MoReS4 (P-6m2) by optB88-vdW (remark: doubtful: it includes the strain energy of another functional's geometry) → heat of formation -0.73 eV per atom
Ni2GeSi (Pmc21) by DFT-r2SCAN → heat of formation -0.35 eV per atom
W4Ag (I4/mmm) by DFT-PBE → heat of formation 0.46 eV per atom
CdMg2Sb2 (P-3m1) by DFT-PBE → heat of formation -0.20 eV per atom
LiSc (P4/mmm) by r2SCAN+D3(BJ) (remark: doubtful: it relaxed to a cell whose proportions differ from the given one's by over 8%) → heat of formation 0.14 eV per atom
In3Ga4AlSe8 (P3m1) by r2SCAN+D3(BJ) (remark: doubtful: it includes the strain energy of another functional's geometry) → heat of formation -0.68 eV per atom
Pb3ZnSe4 (P3m1) by WC → heat of formation -0.37 eV per atom
Ti2WGe6 (C222) by DFT-PBEsol → heat of formation -0.37 eV per atom
Cu2AgSn2 (P3m1) by SevenNet-l3i5 (machine-learned potential) → heat of formation 0.04 eV per atom
HfZrCN (P2/m), starting from P2/m structure 1 by SCAN (remark: doubtful: it includes the strain energy of another functional's geometry) → heat of formation -1.59 eV per atom
LiZn2 (P63/mmc) by PET-OMat-S (machine-learned potential) → heat of formation -0.20 eV per atom
TaMoS2Se2 (P-6m2) by DFT-r2SCAN (remark: doubtful: it includes the strain energy of another functional's geometry) → heat of formation -0.96 eV per atom
NbMo3Se8 (P-6m2) by DFT-r2SCAN (remark: doubtful: it includes the strain energy of another functional's geometry) → heat of formation -0.78 eV per atom
Hf3Nb3SnSb (R3) by DFT-PBEsol → heat of formation -0.26 eV per atom
Sr2TiSnO6 (Pmm2) by DFT-PBE → heat of formation -2.64 eV per atom
ScInN2 (Cm) by PET-MAD-S 1.6+D3(BJ) (machine-learned potential) → heat of formation -1.14 eV per atom
Mo6Cu7 (R-3m) by SCAN (remark: doubtful: it includes the strain energy of another functional's geometry) → heat of formation 0.20 eV per atom
In2NP (Pmn21) by DFT-PBEsol → heat of formation 0.01 eV per atom
Sc2Ni3C6 (Cmmm) by DFT-PBE → heat of formation 0.27 eV per atom
ScGaB2N4 (Amm2) by MACE-MPA-0 (machine-learned potential) → heat of formation -0.67 eV per atom
MgPbO2 (P4mm) by MACE-MPA-0+D3(BJ) (machine-learned potential) → heat of formation -1.81 eV per atom
RuCoNi2Si8 (P4/mmm) by DFT-r2SCAN (remark: doubtful: it includes the strain energy of another functional's geometry) → heat of formation -0.38 eV per atom
ScWSiGe (Pmc21) by DFT-PBE (remark: doubtful: it includes the strain energy of another functional's geometry) → heat of formation -0.20 eV per atom
CsTiCl3 (P63/mmc) by DFT-PBE → heat of formation -1.73 eV per atom; vs lab value: formation enthalpy = -245.7 kcal/mol, or -2.131 eV/atom
TaNbN2 (P3m1) by DFT (LDA) (remark: doubtful: it includes the strain energy of another functional's geometry) → heat of formation -1.09 eV per atom
VCoSi (F-43m) by DFT-r2SCAN → heat of formation -0.55 eV per atom
VMnC (I-4m2) by DFT-PBE (remark: doubtful: it includes the strain energy of another functional's geometry) → heat of formation -0.19 eV per atom
Cd2Sn2AsP3 (Pc) by r2SCAN+D3(BJ) (remark: doubtful: it includes the strain energy of another functional's geometry) → heat of formation -0.14 eV per atom
TaTiSe4 (P-3m1) by DFT (LDA) (remark: doubtful: it includes the strain energy of another functional's geometry) → heat of formation -0.92 eV per atom
Pb2ZnO3 (C2/m) by PBEsol+D3(BJ) (remark: doubtful: it includes the strain energy of another functional's geometry) → heat of formation -1.08 eV per atom
PbCaTiSnO6 (I-4) by DFT-PBE → heat of formation -2.25 eV per atom
Li2NbBiS6 (R-3) by DFT-PBE (remark: doubtful: it includes the strain energy of another functional's geometry) → heat of formation -0.56 eV per atom